Sn2AuAgSb2 in No. 29; optPBE-vdW (remark: doubtful: it includes the strain energy of another functional's geometry); energy of mixing from AuSnSb and AgSnSb in the Pbca structure 19.48 meV/atom